Pt(111) (clean surface), ordered monolayer of the amine C6H7N (R-NH2 → RNH2*, R = phenyl), 4.28 molecules/nm², 2 per cell by r2SCAN+rVV10 on rev-vdW-DF2 geometries (remark: not checked against measurements) => work function of the uncoated surface 5.84 eV